Calculated properties

According to r2SCAN, Ni at the Σ5 (310)[001] symmetric tilt grain boundary in bcc Mo (one solute atom per 0.78 nm²) (remark: this method missed its lab check) has an impurity segregation energy from substitutional solution in bulk molybdenum, energetically most favourable site (negative if bound) of -0.75 eV.